First-principles data

formula & space group & case & functional & γ_avg [J m-2] & isotropic part of the mean tensile surface stress [N/m] \\
\hline
Ba2Mn3Sb2O2 & I4/mmm & (101) surface, ending in MnO over Sb and, on the other side, ending in Sb over Mn & r2SCAN meta-GGA & 0.83 & 0.4 \\